Simulation summary

formula	symmetry	system	method	mean outward shift of the defect site's first shell of neighbours [Å]	largest shift of a host atom [Å]
LiMnO2	P2/c	neutral Li-on-Mn antisite, 32-atom cell	DFT (PBE)	0.056	0.331
hexagonal HfWN₂	P6̄m2	neutral tungsten vacancy (V_W), 36-site supercell	DFT (PBE)	0.136	0.152
hexagonal In₂GaAlO₆	P6̄m2	neutral gallium-on-indium antisite (Ga_In), 30-site supercell	DFT (PBEsol)	-0.131	0.133
ZrTiSe2Te2	P2/m	neutral Zr vacancy, under -0.8% of biaxial strain in the (001) plane (on the ordered crystal's own axes), 24-atom cell	PBE+D3(BJ)	-0.068	0.285
NbSSe	P-6m2	neutral Nb vacancy (site 1 of 3), 36-atom cell	PBE+D3(BJ)	-0.099	0.099
trigonal Ge₇Si	P3m1	neutral germanium vacancy (V_Ge) (site 6 of 7), 32-site supercell	DFT (PBE)	-0.239	0.258
PdAu4Cu3Sn4	C2/m	neutral Sn-on-Cu antisite (site 1 of 3), 36-atom cell	r2SCAN meta-GGA	0.113	0.195
sillimanite (Al₂SiO₅)	-	neutral silicon vacancy (V_Si), 32-site supercell	r2SCAN meta-GGA	0.137	0.333
orthorhombic GaAl₃Sb₂As₂	Amm2	neutral antimony-on-aluminum antisite (Sb_Al) (site 2 of 2), 32-site supercell	DFT (PBEsol)	0.241	0.317
rhombohedral GeBiSbSe₄	R3m	neutral selenium-on-antimony antisite (Se_Sb), 28-site supercell	rev-vdW-DF2	0.063	0.224
cubic perovskite rubidium magnesium hydride	-	neutral hydrogen vacancy (V_H), 40-site supercell	DFT (PBEsol)	0.057	0.057
trigonal Ga₃AsSb₂	P3m1	neutral antimony-on-arsenic antisite (Sb_As), 24-site supercell	DFT (PBE)	0.117	0.154
tetragonal Ta₃Al₅	P4/mmm	neutral aluminum vacancy (V_Al) (next to 8 Al and 4 Ta), 32-site supercell	r2SCAN meta-GGA	-0.023	0.058
CdZn2O3	P3m1	neutral Zn vacancy (site 3 of 4), 48-atom cell	DFT (PBEsol)	0.170	0.181
hexagonal SnMo₃S₈	P6̄m2	neutral sulfur-on-molybdenum antisite (S_Mo) (site 2 of 2), 36-site supercell	PBE+D3(BJ)	0.070	0.114
antiperovskite Sc₃AlC	Pm3̄m	neutral carbon-on-aluminum antisite (C_Al), 40-site supercell	DFT (PBE)	-0.003	0.117
orthorhombic Ti₃NbC₂	Imm2	neutral titanium vacancy (V_Ti) (site 1 of 3), 24-site supercell	r2SCAN meta-GGA	0.038	0.106
cubic KInSn	F4̄3m	neutral tin vacancy (V_Sn), 24-site supercell	DFT (PBE)	-0.004	0.602
orthorhombic Ta₂WTiSi₄	Pmm2	neutral tantalum-on-titanium antisite (Ta_Ti), 32-site supercell	r2SCAN meta-GGA	0.015	0.043
β-RuP4	P-1	neutral Ru vacancy (site 1 of 2), 30-atom cell	DFT (PBE)	0.012	0.139
Sc3AlN4	Pm-3m	neutral N vacancy (next to 2 Al and 4 Sc), 32-atom cell	DFT (PBEsol)	0.071	0.126
hexagonal HfZrN₂	P6̄m2	neutral nitrogen vacancy (V_N), 36-site supercell	DFT (PBEsol)	0.037	0.080
monoclinic SrSO₃ (strontium sulfite)	P2₁/m	neutral oxygen vacancy (V_O) (site 1 of 2), 30-site supercell	DFT (PBEsol)	-0.180	0.188
Li2PbIn	P4/mmm	neutral Pb vacancy, 32-atom cell	DFT (PBE)	-0.068	0.095
hexagonal tungsten mononitride	P6̄m2	neutral tungsten vacancy (V_W), 36-site supercell	DFT (PBE)	0.050	0.160
rhombohedral AuGaAl	R3̄m	neutral gallium vacancy (V_Ga), 24-site supercell	DFT (PBEsol)	0.019	0.073
rhombohedral Sn₂SSe	R3̄m	neutral tin vacancy (V_Sn), 28-site supercell	DFT (PBEsol)	0.099	0.175
hexagonal WMoSe₂Te₂	P6̄m2	neutral tungsten-on-molybdenum antisite (W_Mo), 24-site supercell	rVV10	0.004	0.004
monoclinic Ga₃AlO₆	Cm	neutral gallium vacancy (V_Ga) (site 3 of 3), 30-site supercell	DFT (PBEsol)	0.093	0.204
gray arsenic	-	neutral monovacancy (V_As), 32-site supercell	DFT (PBEsol)	-0.121	0.121
TaRhCo2	P4/mmm	neutral Rh vacancy, 32-atom cell	DFT (PBEsol)	-0.042	0.093
α-bismuth ferrite	-	neutral iron-on-bismuth antisite (Fe_Bi), 30-site supercell	DFT (PBE)	-0.227	0.416